{"compound": "MgCd2ZnS4", "space_group": "Pmm2", "method": "r2SCAN meta-GGA", "lowest zone-center optical phonon frequency (negative if imaginary) [cm^-1]": 50.29, "lattice thermal conductivity at 300 K, averaged over x, y and z [W/(m·K)]": 9.716, "average lattice thermal conductivity of the isotopically pure crystal at 300 K [W/(m·K)]": 10.08}
{"compound": "layered perovskite Rb₂MgF₄", "system": "uniaxially strained by +3% along [100]", "method": "vdW-DF3-opt2", "lowest zone-center optical phonon frequency (negative if imaginary) [cm^-1]": 80.67}
{"compound": "MgTi2Zr", "space_group": "P4mm", "method": "PET-MAD-S 1.6 (machine-learned potential)", "lowest zone-center optical phonon frequency (negative if imaginary) [cm^-1]": 108.0}
{"compound": "trigonal Cd3 S2 Te4 Zn3", "space_group": "P3m1", "system": "applied [1-100]–[0001] shear of +2.25%", "method": "r2SCAN meta-GGA", "lowest zone-center optical phonon frequency (negative if imaginary) [cm^-1]": 19.92}
{"compound": "orthorhombic Al1 As5 Ga2 In2", "space_group": "Imm2", "method": "DFT (PBEsol)", "lowest zone-center optical phonon frequency (negative if imaginary) [cm^-1]": 44.75, "lattice thermal conductivity at 300 K, averaged over x, y and z [W/(m·K)]": 13.02, "average lattice thermal conductivity of the isotopically pure crystal at 300 K [W/(m·K)]": 13.07}
{"compound": "In2Al3P2Sb3", "space_group": "R3m", "system": "at 1 GPa", "method": "DFT (PBEsol)", "lowest zone-center optical phonon frequency (negative if imaginary) [cm^-1]": 27.78}
{"compound": "tetragonal Ru1 Zr4", "space_group": "I4/m", "method": "r2SCAN meta-GGA", "lowest zone-center optical phonon frequency (negative if imaginary) [cm^-1]": 77.70}
{"compound": "monoclinic Hg4 Se3 Te1", "space_group": "Cm", "method": "r2SCAN meta-GGA", "lowest zone-center optical phonon frequency (negative if imaginary) [cm^-1]": 13.53}
{"compound": "sinoite (Si₂N₂O)", "system": "(100) in-plane biaxial strain of +0.8%", "method": "DFT (PBEsol)", "lowest zone-center optical phonon frequency (negative if imaginary) [cm^-1]": 167.3, "lattice thermal conductivity at 300 K, averaged over x, y and z [W/(m·K)]": 74.41, "average lattice thermal conductivity of the isotopically pure crystal at 300 K [W/(m·K)]": 75.53}
{"compound": "trigonal O6 Ru2 Sr1", "space_group": "P-31m", "system": "(0001)-plane biaxial strain: -4.5%, cell clamped out of plane", "method": "DFT-LDA", "lowest zone-center optical phonon frequency (negative if imaginary) [cm^-1]": -54.34}
{"compound": "monoclinic Sn1 Te4 Zr1", "space_group": "P2/m", "method": "rev-vdW-DF2", "lowest zone-center optical phonon frequency (negative if imaginary) [cm^-1]": 26.45}
{"compound": "cubic Fe3 Ge1", "space_group": "Pm-3m", "system": "uniaxially strained by -2% along [111]", "method": "r2SCAN meta-GGA", "lowest zone-center optical phonon frequency (negative if imaginary) [cm^-1]": 196.2}
{"compound": "rhombohedral O2 Sr1 Zn1", "space_group": "R-3m", "system": "at 3 gigapascals", "method": "PET-OMAD-S (machine-learned potential)", "lowest zone-center optical phonon frequency (negative if imaginary) [cm^-1]": 135.3}
{"compound": "rhombohedral Cd1 S1 Se3 Sn3", "space_group": "R3m", "method": "SevenNet-l3i5 (machine-learned potential)", "lowest zone-center optical phonon frequency (negative if imaginary) [cm^-1]": 27.77}
{"compound": "rhombohedral Bi2 In2 O7 Sr1", "space_group": "R32", "method": "MACE-MPA-0 (machine-learned potential)", "lowest zone-center optical phonon frequency (negative if imaginary) [cm^-1]": -114.8}
{"compound": "cubic Cs2 H6 K1 Rh1", "space_group": "Fm-3m", "method": "vdW-DF2", "lowest zone-center optical phonon frequency (negative if imaginary) [cm^-1]": 73.04}
{"compound": "tetragonal Ta3 Tl1", "space_group": "P4/mmm", "system": "at 4.5 gigapascals", "method": "vdW-DF3-opt1", "lowest zone-center optical phonon frequency (negative if imaginary) [cm^-1]": 111.0}
{"compound": "Al2SSe2", "space_group": "Cm", "method": "PET-OMAD-S (machine-learned potential)", "lowest zone-center optical phonon frequency (negative if imaginary) [cm^-1]": 51.74, "lattice thermal conductivity at 300 K, averaged over x, y and z [W/(m·K)]": 6.819, "average lattice thermal conductivity of the isotopically pure crystal at 300 K [W/(m·K)]": 7.071}
{"compound": "tetragonal Cs1 H2 K1 Pd1", "space_group": "I4mm", "method": "DFT (PBEsol)", "lowest zone-center optical phonon frequency (negative if imaginary) [cm^-1]": 41.39}
{"compound": "rhombohedral F6 Fr1 Ru1", "space_group": "R-3", "method": "r2SCAN meta-GGA", "remark": "doubtful: two programs disagree under PBEsol", "lowest zone-center optical phonon frequency (negative if imaginary) [cm^-1]": 58.67}
{"compound": "rhombohedral Al4 In1 P5", "space_group": "R3m", "system": "at 4.5 gigapascals", "method": "r2SCAN meta-GGA", "lowest zone-center optical phonon frequency (negative if imaginary) [cm^-1]": 51.69}
{"compound": "tetragonal Mo2 Pt1 Ti2", "space_group": "I4/mmm", "method": "PET-OMat-S (machine-learned potential)", "lowest zone-center optical phonon frequency (negative if imaginary) [cm^-1]": 100.8}
{"compound": "trigonal Ga2 Sr1 Y1 Zn2", "space_group": "P-3m1", "method": "r2SCAN meta-GGA", "lowest zone-center optical phonon frequency (negative if imaginary) [cm^-1]": 79.19}
{"compound": "rhombohedral Mg1 Te1", "space_group": "R3m", "system": "at 0.5 gigapascals", "method": "DFT (PBEsol)", "lowest zone-center optical phonon frequency (negative if imaginary) [cm^-1]": 32.06, "lattice thermal conductivity at 300 K, averaged over x, y and z [W/(m·K)]": 6.753, "κ_L perpendicular to c at 300 K [W/(m·K)]": 6.764, "phonon thermal conductivity along the c-axis at 300 K [W/(m·K)]": 6.730, "average lattice thermal conductivity of the isotopically pure crystal at 300 K [W/(m·K)]": 6.927}
{"compound": "orthorhombic Co1 Cu1 Ti1 W1", "space_group": "Pmmm", "system": "uniaxially strained by +1% along [001]", "method": "HSE06 hybrid DFT", "lowest zone-center optical phonon frequency (negative if imaginary) [cm^-1]": 122.2}
{"compound": "tetragonal Ba1 Ga2 In2", "space_group": "I4/mmm", "system": "at 6 gigapascals", "method": "PET-OMat-S (machine-learned potential)", "lowest zone-center optical phonon frequency (negative if imaginary) [cm^-1]": 59.00}
{"compound": "trigonal Mo3 Nb2 Ru4", "space_group": "P-3m1", "method": "PET-OMAD-S (machine-learned potential)", "lowest zone-center optical phonon frequency (negative if imaginary) [cm^-1]": 64.76}
{"compound": "Mn2RhIn", "space_group": "F-43m", "system": "on the lattice of Mn2CoIn", "method": "r2SCAN meta-GGA", "lowest zone-center optical phonon frequency (negative if imaginary) [cm^-1]": 175.1}
{"compound": "orthorhombic B3 N2 P1", "space_group": "Imm2", "system": "(100) in-plane biaxial strain of +2.4%", "method": "DFT (PBEsol)", "lowest zone-center optical phonon frequency (negative if imaginary) [cm^-1]": 361.2}
{"compound": "titanite-type CaSi₂O₅", "space_group": "C2/c", "method": "r2SCAN meta-GGA", "lowest zone-center optical phonon frequency (negative if imaginary) [cm^-1]": 115.4, "one-third of the trace of the high-frequency dielectric tensor": 3.095, "polarization-averaged long-wavelength refractive index": 1.759}
{"compound": "orthorhombic Ag1 Ba1 Pd1 Sr1", "space_group": "Amm2", "method": "PET-OMat-S (machine-learned potential)", "lowest zone-center optical phonon frequency (negative if imaginary) [cm^-1]": 61.12}
{"compound": "tetragonal Ga1 Ge1 K1 S4", "space_group": "I-4", "system": "lattice parameters set to KGaSnS₄ values", "method": "DFT-LDA", "lowest zone-center optical phonon frequency (negative if imaginary) [cm^-1]": 72.62}